First-principles data

6-atom Pd nanocluster on the clean (10-10) face of wurtzite-type ZnO, most stable 3D or vertical isomer | r²SCAN+rVV10 | d_min(Pd-Pd) in the cluster: 2.53 Å | shortest distance to a surface O atom: 2.09 Å | net Bader charge of the cluster: 0.20 e | Σm_Hirshfeld over the cluster atoms (spin only): 0.0 Bohr magnetons | adhesion energy relative to the free cluster frozen in its supported geometry (positive = bound): 7.21 eV